{"compound": "Sr₄Bi₂Te", "space_group": "I4̄2d", "method": "r2SCAN+rVV10", "formation energy from the elements [eV/atom]": -1.4}
{"compound": "Na₂SnBi", "space_group": "P4/mmm", "method": "r2SCAN+rVV10", "formation energy from the elements [eV/atom]": -0.3}
{"compound": "ErHg2Sn", "space_group": "P4/mmm", "method": "r2SCAN+rVV10", "formation energy from the elements [eV/atom]": -0.5}
{"compound": "Ca₂Fe₂N₃", "space_group": "C2/m", "method": "r²SCAN", "formation energy from the elements [eV/atom]": -0.7}
{"compound": "Th₃CoCd₃", "space_group": "Fd3̄m", "method": "r²SCAN", "formation energy from the elements [eV/atom]": -0.2}
{"compound": "SrBi₂O₆", "space_group": "P3̄1m", "method": "r2SCAN+rVV10", "formation energy from the elements [eV/atom]": -1.5}
{"compound": "YTe2S", "space_group": "Cmcm", "method": "r2SCAN+D4", "formation energy from the elements [eV/atom]": -1.3}
{"compound": "Ti₆Ga₂C", "space_group": "P3̄m1", "method": "r²SCAN", "formation energy from the elements [eV/atom]": -0.5}
{"compound": "Ba₁₆Zr₃Ti₁₂WO₄₈", "space_group": "R3m", "method": "r2SCANh", "formation energy from the elements [eV/atom]": -3.4}
{"compound": "zinc-blende indium antimonide", "system": "no spin", "experiment": "InSb (F-43m): formation enthalpy -31.13 kJ/mol (298 K)", "method": "r2SCAN+rVV10", "formation energy from the elements [eV/atom]": -0.2}
{"compound": "La₇Ir₃", "space_group": "P6₃mc", "method": "r²SCAN", "formation energy from the elements [eV/atom]": -0.6}
{"compound": "ScRh₁₆Pt₇", "space_group": "Cm", "method": "r²SCAN", "formation energy from the elements [eV/atom]": -0.1}
{"compound": "Mn₃(SeO₃)₄", "space_group": "P1̄", "method": "r2SCAN+U+rVV10", "formation energy from the elements [eV/atom]": -1.3}
{"compound": "In₇CrAs₈S₃₂", "space_group": "C2", "method": "r2SCAN+rVV10", "formation energy from the elements [eV/atom]": -0.3}
{"compound": "CuPt-ordered Ga₀.₅Al₀.₅As", "method": "r²SCAN", "formation energy from the elements [eV/atom]": -0.5}
{"compound": "CoIr₂", "space_group": "Immm", "method": "r²SCAN", "formation energy from the elements [eV/atom]": 0.0}
{"compound": "Ba₄Ag", "space_group": "P4/nbm", "method": "r²SCAN", "formation energy from the elements [eV/atom]": 0.0}
{"compound": "cubic zirconia", "experiment": "ZrO2 (phase not stated): formation enthalpy -1080 kJ/mol (298 K)", "method": "HSE", "formation energy from the elements [eV/atom]": -3.5}
{"compound": "CoGaGe₂", "space_group": "Cmcm", "method": "r²SCAN", "formation energy from the elements [eV/atom]": 0.1}
{"compound": "Ag₈Cd₄Ge₃NbTe₁₂Se₄", "space_group": "Cm", "method": "r2SCAN+rVV10", "formation energy from the elements [eV/atom]": -0.2}
{"compound": "ZrTi₂Al", "space_group": "Amm2", "method": "r²SCAN", "formation energy from the elements [eV/atom]": -0.3}
{"compound": "MnGe2", "space_group": "I4/mcm", "method": "r²SCAN", "formation energy from the elements [eV/atom]": 0.1}
{"compound": "CuBi₃", "space_group": "R3̄m", "method": "r2SCAN+rVV10", "formation energy from the elements [eV/atom]": 0.2}
{"compound": "Sc₄SbTe₃", "space_group": "P6₃/mmc", "method": "r²SCAN", "formation energy from the elements [eV/atom]": -1.3}